- wurtzite AlN (space group P6_3mc, hexagonal), platinum replacing aluminum, charge -1, spin 1, about Cs symmetry, nucleus: N with 3 Al at 1.84 to 1.85 Å and 1 Pt at 2.17 Å, 2.17 Å from the atom with the most spin: PBEsol on HSE06 geometries a_iso(¹⁴N) 9.39 MHz, axial part b of the ¹⁴N hyperfine interaction (A∥ = a_iso + 2b) 4.18 MHz, CQ(¹⁴N) 2.43 MHz, N↑ − N↓ in the atom's Voronoi cell 0.193 electrons
- wurtzite GaN, complex of phosphorus replacing nitrogen and phosphorus replacing nitrogen, charge +1, spin 1/2, about Cs symmetry, nucleus: N with 4 Ga at 1.92 to 1.96 Å, 3.3 Å from the atom with the most spin, mean of 2 alike: r²SCAN on HSE06 geometries (remark: this charge is never the stable one; in a test radical the isotropic part was over 25% off the all-electron value) a_iso(¹⁴N) 9.53 MHz, axial part b of the ¹⁴N hyperfine interaction (A∥ = a_iso + 2b) 3.27 MHz
- BN (space group F-43m), Mg on B's site next to interstitial H, charge -1, spin 1/2, about C3v symmetry, nucleus: N with 4 B at 1.56 to 1.57 Å, 3.09 Å from the atom with the most spin: PBEsol on HSE06 geometries (remark: this charge is never the stable one) a_iso(¹⁴N) 7.57 MHz, axial part b of the ¹⁴N hyperfine interaction (A∥ = a_iso + 2b) 0.17 MHz, CQ(¹⁴N) -0.01 MHz, N↑ − N↓ in the atom's Voronoi cell 0.003 electrons
- β-Si3N4 (space group P63/m), Ag on Si's site, charge -2, spin 1/2, about Cs symmetry, nucleus: N with 2 Si at 1.63 to 1.64 Å and 1 Ag at 2.09 Å, 2.09 Å from the atom with the most spin, mean of 2 alike: PBEsol on HSE06 geometries a_iso(¹⁴N) 2.71 MHz, axial part b of the ¹⁴N hyperfine interaction (A∥ = a_iso + 2b) 2.75 MHz, CQ(¹⁴N) -0.75 MHz, N↑ − N↓ in the atom's Voronoi cell 0.055 electrons